[PBEsol] Cu substituting for Ru at the Σ5 (310)[001] symmetric tilt grain boundary in CsCl-type RuAl, one solute atom per 0.84 nm² (remark: not checked against measurements): segregation energy from a substitutional site in bulk RuAl (negative if bound) (most stable site) = 0.00 eV